Simulation summary

We ran HSE06+D3(BJ) on O1-NiO2 and found that its calculated smallest direct gap is 2.579 eV. We ran r²SCAN on cinnabar-type HgTe (-2.4% uniaxial strain along [0001]) and found that its calculated smallest direct gap is 0.979 eV. As measured, unstrained HgTe (zincblende, F-43m) has a band gap of 0.0 eV (298 K, zero-gap, direct).